Simulation summary

| crystal | system | method | remark | result |
|---|---|---|---|---|
| amorphous In-Ga-Zn-O (In:Ga:Zn = 2:1:3) | O atom (neighbours Ga at 1.89 Å (which has 5 O), Zn at 2.07 Å (4 O), In at 2.13 Å (5 O); 2.5 Å from the defect) at interstitial H (charge -1; as H on metal; nearest metals In at 1.8 Å, Ga at 1.9 Å, Zn at 2.5 Å, Zn at 3.2 Å and In at 3.3 Å) | r2SCAN meta-GGA | not checked against measurements; a learned potential made the glass; usually not the lowest form at this charge; includes a lasting rearrangement of the glass; without the cell's charged background, about 0.2 eV higher per unit of positive charge; with the core hole its sign may differ | initial-state O 1s binding-energy shift (relative to its element's mean in the defect-free film) -0.60 eV; initial-state O 1s binding-energy shift (relative to the same atom without the defect) -0.45 eV |
| a-Ga-Zn-O (cation ratio Ga:Zn = 1:1) | O atom (bonded to 1 Ga and 2 Zn; 2.84 Å from the defect) at interstitial H (charge +1; as a hydroxyl; nearest metals Zn at 2.3 Å, Ga at 2.3 Å, Zn at 2.4 Å, Ga at 2.6 Å and Ga at 2.6 Å) | r2SCAN meta-GGA | not checked against measurements; a learned potential made the glass; without the cell's charged background, about 0.2 eV higher per unit of positive charge; with the core hole its sign may differ | initial-state O 1s binding-energy shift (relative to its element's mean in the defect-free film) -0.39 eV; initial-state O 1s binding-energy shift (relative to the same atom without the defect) 0.01 eV |
| amorphous In-Ga-Zn-O (In:Ga:Zn = 3:2:1) | O atom (bonded to 4 In; 3.36 Å from the defect) at an O vacancy holding one H (charge -1; as H on metal; the missing O was bonded to 3 In; nearest metals In at 1.9 Å, In at 2.0 Å, In at 2.4 Å, In at 3.0 Å and Ga at 3.5 Å) | r2SCAN meta-GGA | not checked against measurements; a learned potential made the glass; metals trap two of the electrons, and in HSE06 such forms are almost never as stable as charge +1; without the cell's charged background, about 0.2 eV higher per unit of positive charge; with the core hole its sign may differ | initial-state O 1s binding-energy shift (relative to its element's mean in the defect-free film) -0.10 eV; initial-state O 1s binding-energy shift (relative to the same atom without the defect) -0.12 eV |
| a-In-Ga-O (cation ratio In:Ga = 2:1) | O atom (bonded to 2 In and 2 Ga; 3.65 Å from the defect) at an O vacancy with one H 2.8 Å away (charge -1; as H on metal; the missing O was bonded to 2 In and 2 Ga; the metals nearest to the vacant site are In at 1.8 Å, Ga at 1.9 Å, In at 2.2 Å, Ga at 2.5 Å and Ga at 3.6 Å) | r2SCAN meta-GGA | not checked against measurements; a learned potential made the glass; metals trap two of the electrons, and in HSE06 such forms are almost never as stable as charge +1; includes a lasting rearrangement of the glass; without the cell's charged background, about 0.2 eV higher per unit of positive charge; with the core hole its sign may differ | initial-state O 1s binding-energy shift (relative to its element's mean in the defect-free film) 0.37 eV; initial-state O 1s binding-energy shift (relative to the same atom without the defect) -0.23 eV |
| a-In-Zn-O (cation ratio In:Zn = 1:5) | O atom (bonded to 4 Zn; 3.56 Å from the defect) at interstitial H (charge -1; as a hydroxyl; nearest metals Zn at 2.3 Å, Zn at 2.5 Å, Zn at 2.5 Å, Zn at 2.5 Å and In at 2.8 Å) | r2SCAN meta-GGA | not checked against measurements; a learned potential made the glass; it may ionize in a larger cell; metals trap two of the electrons, and in HSE06 such forms are almost never as stable as charge +1; includes a lasting rearrangement of the glass; without the cell's charged background, about 0.2 eV higher per unit of positive charge; with the core hole its sign may differ | initial-state O 1s binding-energy shift (relative to its element's mean in the defect-free film) 0.28 eV; initial-state O 1s binding-energy shift (relative to the same atom without the defect) 0.01 eV |
| a-In-Ga-O (cation ratio In:Ga = 1:2) | O atom (bonded to 1 In and 2 Ga; to 2 In and 2 Ga without the defect; 3.79 Å from the defect) at an O vacancy holding one H (charge -1; as H on metal; the missing O was bonded to 3 Ga; nearest metals Ga at 2.0 Å, Ga at 2.0 Å, Ga at 2.6 Å, In at 3.2 Å and Ga at 3.3 Å) | r2SCAN meta-GGA | not checked against measurements; a learned potential made the glass; metals trap two of the electrons, and in HSE06 such forms are almost never as stable as charge +1; without the cell's charged background, about 0.2 eV higher per unit of positive charge; with the core hole its sign may differ | initial-state O 1s binding-energy shift (relative to its element's mean in the defect-free film) -0.48 eV; initial-state O 1s binding-energy shift (relative to the same atom without the defect) -0.06 eV |
| a-Ga-Zn-O (cation ratio Ga:Zn = 2:1) | O atom (bonded to 2 Ga and 1 Zn; 3.47 Å from the defect) at an O vacancy (charge +2; the missing O was bonded to 2 Ga and 1 Zn; nearest metals Ga at 2.0 Å, Ga at 2.3 Å, Zn at 2.5 Å, Ga at 3.1 Å and Ga at 3.4 Å) | r2SCAN meta-GGA | not checked against measurements; a learned potential made the glass; includes a lasting rearrangement of the glass; without the cell's charged background, about 0.2 eV higher per unit of positive charge; with the core hole its sign may differ | initial-state O 1s binding-energy shift (relative to its element's mean in the defect-free film) -0.36 eV; initial-state O 1s binding-energy shift (relative to the same atom without the defect) -0.37 eV |
| a-In-Zn-O (cation ratio In:Zn = 1:1) | O atom (bonded to 4 In; 3.77 Å from the defect) at interstitial H (charge +1; as a hydroxyl; nearest metals In at 2.6 Å, In at 2.6 Å, In at 2.8 Å, Zn at 2.9 Å and Zn at 3.1 Å) | r2SCAN meta-GGA | not checked against measurements; a learned potential made the glass; without the cell's charged background, about 0.2 eV higher per unit of positive charge; with the core hole its sign may differ | initial-state O 1s binding-energy shift (relative to its element's mean in the defect-free film) 0.29 eV; initial-state O 1s binding-energy shift (relative to the same atom without the defect) 0.23 eV |
| amorphous In-Ga-Zn oxide (In:Ga:Zn = 2:1:2) | O atom (bonded to 3 In and 1 Zn; 3.16 Å from the defect) at an O vacancy holding one H (charge +1; as H on metal; the missing O was bonded to 2 In and 1 Zn; nearest metals In at 2.0 Å, Zn at 2.1 Å, In at 2.1 Å, Zn at 2.9 Å and Ga at 3.6 Å) | r2SCAN meta-GGA | not checked against measurements; a learned potential made the glass; without the cell's charged background, about 0.2 eV higher per unit of positive charge; with the core hole its sign may differ | initial-state O 1s binding-energy shift (relative to its element's mean in the defect-free film) 0.07 eV; initial-state O 1s binding-energy shift (relative to the same atom without the defect) 0.17 eV |
| amorphous In-Ga-Zn-O (In:Ga:Zn = 5:1:3) | O atom (bonded to 2 In and 2 Zn; 3.72 Å from the defect) at an O vacancy holding one H (charge -1; as H on metal; the missing O was bonded to 2 In and 2 Zn; nearest metals Zn at 1.7 Å, Zn at 2.0 Å, In at 2.3 Å, In at 2.4 Å and Ga at 3.5 Å) | r2SCAN meta-GGA | not checked against measurements; a learned potential made the glass; it may ionize in a larger cell; metals trap two of the electrons, and in HSE06 such forms are almost never as stable as charge +1; without the cell's charged background, about 0.2 eV higher per unit of positive charge; with the core hole its sign may differ | initial-state O 1s binding-energy shift (relative to its element's mean in the defect-free film) -0.36 eV; initial-state O 1s binding-energy shift (relative to the same atom without the defect) 0.03 eV |
| amorphous In-Ga-Zn-O (In:Ga:Zn = 3:1:1) | O atom (bonded to 3 In; to 3 In and 1 Ga without the defect; 2.77 Å from the defect) at an O vacancy holding one H (charge +1; as H on metal; the missing O was bonded to 4 In; nearest metals In at 2.1 Å, In at 2.2 Å, In at 2.6 Å, In at 2.6 Å and In at 3.7 Å) | r2SCAN meta-GGA | not checked against measurements; a learned potential made the glass; without the cell's charged background, about 0.2 eV higher per unit of positive charge; with the core hole its sign may differ | initial-state O 1s binding-energy shift (relative to its element's mean in the defect-free film) 0.17 eV; initial-state O 1s binding-energy shift (relative to the same atom without the defect) 0.02 eV |
| amorphous phase of InGaZnO<sub>4</sub> (3 K/ps quench) | O atom (bonded to 1 In, 1 Ga and 2 Zn; 3.06 Å from the defect) at interstitial H (charge +1; as a hydroxyl; nearest metals Ga at 2.5 Å, In at 2.7 Å, Ga at 2.9 Å, In at 3.1 Å and Zn at 3.1 Å) | r2SCAN meta-GGA | not checked against measurements; a learned potential made the glass; without the cell's charged background, about 0.2 eV higher per unit of positive charge; with the core hole its sign may differ | initial-state O 1s binding-energy shift (relative to its element's mean in the defect-free film) 0.16 eV; initial-state O 1s binding-energy shift (relative to the same atom without the defect) 0.00 eV |
| amorphous In-Ga-Zn-O (In:Ga:Zn = 2:3:1) | O atom (bonded to 2 In and 2 Ga; to 1 In and 2 Ga without the defect; 3.08 Å from the defect) at interstitial H (charge -1; as a hydroxyl; nearest metals In at 2.6 Å, In at 2.7 Å, In at 2.7 Å, In at 2.8 Å and In at 2.9 Å) | r2SCAN meta-GGA | not checked against measurements; a learned potential made the glass; it may ionize in a larger cell; metals trap two of the electrons, and in HSE06 such forms are almost never as stable as charge +1; includes a lasting rearrangement of the glass; without the cell's charged background, about 0.2 eV higher per unit of positive charge; with the core hole its sign may differ | initial-state O 1s binding-energy shift (relative to its element's mean in the defect-free film) -0.02 eV; initial-state O 1s binding-energy shift (relative to the same atom without the defect) 0.24 eV |
| a-Ga-Zn-O (cation ratio Ga:Zn = 5:1) | O atom (bonded to 2 Ga and 1 Zn; 3.55 Å from the defect) at an O vacancy holding two H (charge +2; as one H on metal and a hydroxyl; the missing O was bonded to 3 Ga; nearest metals Ga at 1.9 Å, Ga at 2.0 Å, Ga at 2.1 Å, Zn at 3.0 Å and Ga at 3.1 Å) | r2SCAN meta-GGA | not checked against measurements; a learned potential made the glass; without the cell's charged background, about 0.2 eV higher per unit of positive charge; with the core hole its sign may differ | initial-state O 1s binding-energy shift (relative to its element's mean in the defect-free film) 0.37 eV; initial-state O 1s binding-energy shift (relative to the same atom without the defect) -0.10 eV |
| a-In-Zn-O (cation ratio In:Zn = 5:1) | O atom (bonded to 3 In and 1 Zn; 3.03 Å from the defect) at an O vacancy (charge +2; the missing O was bonded to 3 In and 1 Zn; nearest metals Zn at 1.3 Å, In at 2.3 Å, In at 2.4 Å, In at 2.9 Å and Zn at 3.2 Å) | r2SCAN meta-GGA | not checked against measurements; a learned potential made the glass; includes a lasting rearrangement of the glass; without the cell's charged background, about 0.2 eV higher per unit of positive charge; with the core hole its sign may differ | initial-state O 1s binding-energy shift (relative to its element's mean in the defect-free film) 0.49 eV; initial-state O 1s binding-energy shift (relative to the same atom without the defect) 0.03 eV |
| amorphous In-Ga-Zn oxide (In:Ga:Zn = 5:1:6) | O atom (bonded to 1 In and 3 Zn; 3.56 Å from the defect) (the higher in shift of 2 such) at interstitial H (charge -1; as a hydroxyl; nearest metals Zn at 2.3 Å, Zn at 2.6 Å, In at 2.7 Å, In at 2.9 Å and In at 2.9 Å) | r2SCAN meta-GGA | not checked against measurements; a learned potential made the glass; it may ionize in a larger cell; metals trap two of the electrons, and in HSE06 such forms are almost never as stable as charge +1; includes a lasting rearrangement of the glass; without the cell's charged background, about 0.2 eV higher per unit of positive charge; with the core hole its sign may differ | initial-state O 1s binding-energy shift (relative to its element's mean in the defect-free film) 0.21 eV; initial-state O 1s binding-energy shift (relative to the same atom without the defect) 0.00 eV |
| amorphous Ga2O3 | O atom (neighbours Ga at 1.78 Å (which has 4 O), Ga at 1.83 Å (5 O)), defect-free, quenched sample 7 | r2SCAN meta-GGA | not checked against measurements; a learned potential made the glass | initial-state O 1s binding-energy shift (relative to its element's mean in the defect-free film) -0.36 eV |
| a-In-Zn-O (cation ratio In:Zn = 1:2) | O atom (bonded to 3 In and 1 Zn; 2.37 Å from the defect) at an O vacancy with two H 4.1 and 4.2 Å away (charge 0; as two H on metals; the missing O was bonded to 4 In; the metals nearest to the vacant site are In at 2.3 Å, In at 2.6 Å, In at 2.6 Å, In at 2.8 Å and Zn at 3.0 Å) | r2SCAN meta-GGA | not checked against measurements; a learned potential made the glass; with the core hole its sign may differ | initial-state O 1s binding-energy shift (relative to its element's mean in the defect-free film) 0.21 eV; initial-state O 1s binding-energy shift (relative to the same atom without the defect) 0.41 eV |
| amorphous In-Ga-Zn-O (In:Ga:Zn = 1:3:2) | O atom (bonded to 3 Ga; 2.71 Å from the defect) at an O vacancy with one H 3.9 Å away (charge -1; as H on metal; the missing O was bonded to 2 Ga and 1 Zn; the metals nearest to the vacant site are Zn at 1.2 Å, Ga at 1.8 Å, Ga at 2.2 Å, Zn at 3.1 Å and Zn at 3.6 Å) | r2SCAN meta-GGA | not checked against measurements; a learned potential made the glass; metals trap two of the electrons, and in HSE06 such forms are almost never as stable as charge +1; includes a lasting rearrangement of the glass; without the cell's charged background, about 0.2 eV higher per unit of positive charge; with the core hole its sign may differ | initial-state O 1s binding-energy shift (relative to its element's mean in the defect-free film) 0.18 eV; initial-state O 1s binding-energy shift (relative to the same atom without the defect) -0.15 eV |
| a-In-Zn-O (cation ratio In:Zn = 2:1) | O atom (bonded to 4 Zn; 2.60 Å from the defect) at an O vacancy holding two H (charge 0; as two H on metals; the missing O was bonded to 2 In and 2 Zn; nearest metals Zn at 2.1 Å, In at 2.3 Å, In at 2.5 Å, In at 3.0 Å and Zn at 3.3 Å) | r2SCAN meta-GGA | not checked against measurements; a learned potential made the glass; includes a lasting rearrangement of the glass; with the core hole its sign may differ | initial-state O 1s binding-energy shift (relative to its element's mean in the defect-free film) 0.27 eV; initial-state O 1s binding-energy shift (relative to the same atom without the defect) 0.32 eV |
| a-In-Ga-O (cation ratio In:Ga = 1:5) | O atom (bonded to 3 Ga; 2.08 Å from the defect) at an O vacancy (charge +2; the missing O was bonded to 1 In and 2 Ga; nearest metals Ga at 1.9 Å, In at 2.2 Å, Ga at 2.3 Å, Ga at 3.2 Å and Ga at 3.3 Å) | r2SCAN meta-GGA | not checked against measurements; a learned potential made the glass; without the cell's charged background, about 0.2 eV higher per unit of positive charge; with the core hole its sign may differ | initial-state O 1s binding-energy shift (relative to its element's mean in the defect-free film) 0.98 eV; initial-state O 1s binding-energy shift (relative to the same atom without the defect) 0.54 eV |
| a-In-Ga-O (cation ratio In:Ga = 1:1) | O atom (bonded to 2 In and 2 Ga; 2.81 Å from the defect) at an O vacancy holding one H (charge -1; as H on metal; the missing O was bonded to 2 In and 1 Ga; nearest metals Ga at 1.5 Å, In at 1.8 Å, In at 2.3 Å, Ga at 3.0 Å and Ga at 3.3 Å) | r2SCAN meta-GGA | not checked against measurements; a learned potential made the glass; it may ionize in a larger cell; metals trap two of the electrons, and in HSE06 such forms are almost never as stable as charge +1; without the cell's charged background, about 0.2 eV higher per unit of positive charge; with the core hole its sign may differ | initial-state O 1s binding-energy shift (relative to its element's mean in the defect-free film) 0.65 eV; initial-state O 1s binding-energy shift (relative to the same atom without the defect) 0.10 eV |
| amorphous In-Ga-Zn oxide (In:Ga:Zn = 10:1:1) | O atom (bonded to 3 In and 1 Ga; 2.98 Å from the defect) at interstitial H (charge +1; as a hydroxyl; nearest metals Zn at 2.5 Å, In at 2.7 Å, In at 2.8 Å, In at 2.8 Å and In at 3.4 Å) | r2SCAN meta-GGA | not checked against measurements; a learned potential made the glass; without the cell's charged background, about 0.2 eV higher per unit of positive charge; with the core hole its sign may differ | initial-state O 1s binding-energy shift (relative to its element's mean in the defect-free film) 0.26 eV; initial-state O 1s binding-energy shift (relative to the same atom without the defect) 0.14 eV |
| amorphous In-Ga-Zn oxide (In:Ga:Zn = 1:3:6) | O atom (bonded to 4 Zn; 2.52 Å from the defect) at an O vacancy (charge 0; the missing O was bonded to 1 Ga and 2 Zn; nearest metals Zn at 1.3 Å, Ga at 1.6 Å, Ga at 2.8 Å, Zn at 2.9 Å and Zn at 3.4 Å) | r2SCAN meta-GGA | not checked against measurements; a learned potential made the glass; with the core hole its sign may differ | initial-state O 1s binding-energy shift (relative to its element's mean in the defect-free film) -0.08 eV; initial-state O 1s binding-energy shift (relative to the same atom without the defect) -0.08 eV |